We ran RPBE ΔSCF on r2SCAN+rVV10 geometries on a surface Ru atom (bonded to 6 Al and 4 Ru, and to N of the adsorbate; 0.1 Å above the adsorbate-free surface's top heavy atom) beside intact adsorbed pyridine on bare RuAl(110) (coverage 1.00 per nm²) (remark: its lab check passed, but had no case like this) and found that its core-level Ru 3d5/2 binding-energy shift (relative to the substrate's own line) is 0.20 eV.